compound & space group & system & functional & remark & calculated band gap Eg [eV] & experiment \\
\hline
monoclinic Ga8 S2 Se1 Te5 & Pm, no. 6 & - & r²SCAN+D3(BJ) & - & 0.87 & - \\
monoclinic Ag1 Au5 Pd6(001) & P2/m, no. 10 & 20.6 Å film & HSE12s & - & 0.00 & - \\
monoclinic Ag4 La5(010) & C2/m, no. 12 & 8.0 Å film & HSE03 & - & 0.00 & - \\
Sc3Rh4Zn & R-3m & - & DFT-HSE06 & - & 0.00 & - \\
Al2Ga3N3As2 & C2 & - & DFT-HSE06 & - & 2.03 & - \\
tetragonal N4 Nb1 Ti1 Zr2(110) & P4mm, no. 99 & 11.1 Å film & DFT-r2SCAN & - & 0.00 & - \\
tetragonal Cu2 Nb1(100) & I4/mmm, no. 139 & 6.8 Å film & DFT-HSE06 & - & 0.00 & - \\
CaHfN2 & R-3m & (10-10) surface, 9.4 Å film & DFT-r2SCAN & - & 0.00 & - \\
tetragonal Co1 Ni1 Pd1 Pt1(100) & I-4m2, no. 119 & 3.8 Å film & BLYP & - & 0.00 & - \\
NbRhAl2 & - & (110) film, about 8 Å thick (on the ordered crystal's own axes), with Ru for the outermost Al & HISS & - & 0.00 & - \\
tetragonal ordered Hf0.5Zr2.5In2(110) & P4/mmm, no. 123 & 8.8 Å film & HISS & - & 0.00 & - \\
CsICl6 & R-3m & (11-20) surface, 15.0 Å film & DFT-r2SCAN & - & 2.42 & - \\
InGa3SbAs3 & Pmm2 & - & DFT-HSE06 & - & 0.59 & - \\
HfAsP & P4/nmm & (100) surface, 10.7 Å film & DFT-HSE06 & - & 0.00 & - \\
Cd4S3Te & Cm & - & DFT-HSE06 & - & 1.28 & - \\
In4NP3 & - & (11-20) film, about 10 Å thick, with As for the outermost P & HISS & - & 1.55 & - \\
tetragonal Sc1 Si1 Y1(100) & I4/mmm, no. 139 & 6.3 Å film & DFT-PBEsol & - & 0.00 & - \\
orthorhombic Ag3 W5(100) & Immm, no. 71 & 6.7 Å film & DFT-HSE06 & - & 0.00 & - \\
hexagonal La1 Si3 Ta1 & P6_3/mmc, no. 194 & - & optB88-vdW & - & 0.00 & - \\
monoclinic Al3 Ga2 Mg2(100) & C2/m, no. 12 & 9.5 Å film & DFT-HSE06 & - & 0.00 & - \\
ordered In0.5Ga0.5Bi & - & thin film exposing the (110) face, about 13 Å thick (on the ordered crystal's own axes) & HSE03 & - & 0.00 & - \\
hexagonal C2 Ga1 Ge1 Mo4(11-20) & P-6m2, no. 187 & 7.7 Å film & DFT-r2SCAN & - & 0.00 & - \\
Co2Pt2NiAl & C2/m & (010) surface, 3.7 Å film & DFT-HSE06 & - & 0.00 & - \\
tetragonal As1 Ga1 & P4_2/mnm, no. 136 & - & DFT-HSE06 & - & 1.37 & As1 Ga1 (F-43m): band gap = 1.4 eV (300 K) \\
monoclinic ordered CoSi0.25Ge0.75 & Cm, no. 8 & - & BEEF-vdW & - & 0.00 & - \\
trigonal Cu1 Ni3 Ti2(11-20) & P-3m1, no. 164 & 4.1 Å film & r²SCAN+rVV10 & - & 0.00 & - \\
tetragonal Cl5 Rb2 Tl1 & I4mm, no. 107 & - & r²SCANh & - & 3.37 & - \\
Mo4 Zr1 & - & thin film exposing the (100) face, about 7 Å thick ({210} on the underlying cubic axes), with Nb for the outermost Mo & DFT-PBEsol & - & 0.00 & - \\
cubic Ca1 Ir1 Y1(110) & F-43m, no. 216 & 11.9 Å film & DFT-r2SCAN & - & 0.00 & - \\
tetragonal Br5 Cl1 Cs2 Ir1(100) & I4mm, no. 107 & 3.7 Å film & DFT (LDA) & - & 0.00 & - \\
orthorhombic Bi1 Ga1 O3(001) & Pnma, no. 62 & 10.8 Å film & N12-SX & doubtful: the cells may differ in a second way, such as a distortion that only some of them made, so their differences needn't come from the stated change & 3.74 & - \\
ZrTi2Mn & P4/mmm & (110) surface, 6.4 Å film & HSEsol & - & 0.00 & - \\